Simulation summary

| Crystal | Space group | System | Functional | Remark | Result |
|---|---|---|---|---|---|
| orthorhombic TiBaO3 | - | Tb replacing Ba, in the growth environment that most promotes this defect | r²SCAN with HSE06 band edges | further charges may be stable; By its imaginary polar vibration the perfect crystal would distort at 0 K, and these numbers are for the undistorted form | charge-state 0 formation energy (EF at the VB maximum) 0.82 eV |
| monoclinic TeO2 | C2/c, #15 | Nb replacing Te | r²SCAN+rVV10 with HSE06 band edges | further charges may be stable | zero-phonon line for hole capture in charge state 0 1.94 eV; dFC (hole capture, initial charge state 0) 1.60 eV |